Calculations on Sn replacing Al (SnAl) (next to 4 Rh and 4 Ru) in Ru$_3$RhAl$_4$ (P4/mmm, #123) (on 1 of 16 sublattice sites) with TM (remark: doubtful) yield an average DOS within approximately ±0.4 eV of the Fermi level of 0.551 states/eV per atom.
With HISS, we obtain for Hf$_4$TaNbSe$_6$Te$_6$ (P1, #1) an average DOS within approximately ±0.4 eV of the Fermi level of 0.300 states/eV per atom.